Calculated properties

PBE+D3 gives As2 Ga2 In1 Sb1(11-20) in P3m1 (slab thickness = 4.3 Å) (remark: doubtful: it includes the strain energy of another functional's geometry) a surface energy of 0.52 J/m2. GGA-PBEsol predicts that Ge1 Ni1 Pd1 Si1(001) in P21 (slab thickness = 16.7 Å) has a density of states within about 0.2 eV of the Fermi level of 0.394 states/eV per atom. revTPSS predicts that Li1 N1 Pb1 in P42/mmc has a calculated band gap of 0.00 eV. GGA-PBEsol gives fluorite-type Al2Cu(110) (slab thickness = 6.1 Å) a mean distance to the nearest neighbour of 2.478 Å, a distance between the film's outermost nuclei of 4.066 Å and a shortest distance between two atoms of 2.476 Å. r2SCAN+rVV10 gives neutral antisite ruthenium on the nickel sublattice (RuNi) in Al2 Ni1 Ru1 in Fm-3m (periodic cell with 32 atoms) a density of states within about 0.4 eV of the Fermi level of 0.246 states/eV per atom. GGA-PBEsol predicts that Bi4 Cl1 O4 P1 in C2/m has a lattice constant a of 12.37 Å, a lattice constant b of 3.824 Å, a lattice constant c of 7.924 Å, a density of 8.813 g/cm³, a mean distance to the nearest neighbour of 2.389 Å and a β of the conventional cell of 103.8 °. GGA-PBE gives the (101) surface of C16 Zr2Ni in I4/mcm (6.1 Å film) a work function of 3.56 eV. DFT-LDA gives K(001) in Im-3m (slab thickness = 7.8 Å) (remark: doubtful) a density of states within about 0.2 eV of the Fermi level of 0.782 states/eV per atom. PBE+D3(BJ) gives a substitutional phosphorus impurity at the sulfur site (PS) (site 2 of 2) in Hf3 S2 Se3 Te1 in P3m1 (1 out of 8) a lattice constant a of 3.690 Å, a lattice constant c of 18.08 Å, a mean distance from the doped site to its 3 nearest neighbours of 2.554 Å and a change in volume per atom of -1.012 %. DFT-LDA gives B1 PbS(001) (slab thickness = 15.0 Å) (remark: doubtful: it includes the strain energy of another functional's geometry) a surface energy of 0.33 J/m2. r²SCAN gives neutral antisite platinum on the selenium sublattice (PtSe) (site 8 of 8) in Pt5 S2 Se8 in P1 (periodic cell with 30 atoms) a density of states within about 0.4 eV of the Fermi level of 0.146 states/eV per atom. PET-MAD-S 1.6 (machine-learned potential) gives B substituting for Si (site 1 of 3) in SnGe6Si3 in Cm (1 in 9) a substitution energy of 0.62 eV.